crystal; system; method; remark; PE vs. resting slab + distant projectile [eV]
bare TiN(100) slab; one impact of a neutral 50 eV Ar atom, incident at 55° from the normal, on a line that passes 1.89 Å from N at the top and 1.72 Å from Ti 0.2 Å below the top, slab at 0 K, at the moment of the greatest force on the projectile; DFT-r2SCAN; "not checked against measurements; one trajectory, not a mean"; 15.45
rearranged form of bare β-Si3N4(0001); one impact of a neutral 25 eV Ar atom, incident along the normal, aimed at a point 0.1 Å from the middle of the widest gap between the top atoms, on a line that passes 0.24 Å from N 1.7 Å below the top and 1.54 Å from Si 1.9 Å below the top, slab at 0 K, at the moment of the greatest force on the projectile; RPBE on r2SCAN geometries; "not checked against measurements; one trajectory, not a mean"; 10.57